Computed values

r2SCAN run on Ti₅Si₃ [P6₃/mcm], Mn5Si3-type structure, in tension along [0001], other stresses relaxed (remark: run without spin, though a magnetic state lies lower at the highest stress; past the first instability in r2SCAN) finished: ε_trans along [2-1-10] at ε_axial = +25% = -3.4 %, ε_trans along [2-1-10] at ε_axial = +27.5% = -4.0 %